DFT results

[a mean-field microkinetic model on optB88-vdW//rev-vdW-DF2 (worse than guessing on published processes)] Ru(acac)3-based thermal ALD of ruthenium on ruthenium (0001) with SiH(CH3)3 as the reactant gas, doses: 10 Pa for 2 s then 100 Pa for 10 s, with 5 s purges, acac: acetylacetonate (remark: this model missed its lab check; the model has no sink for the precursor's carbon, so any that stays limits growth; no growth of Ru, with solid C favoured; that may be false, as this functional puts deposition too far uphill): net Ru gain per ALD cycle at a substrate temperature of 200 °C = 0.00 atoms/nm², net Ru gain per ALD cycle at a substrate temperature of 300 °C = 0.00 atoms/nm², net Ru gain per ALD cycle at a substrate temperature of 400 °C = 0.00 atoms/nm²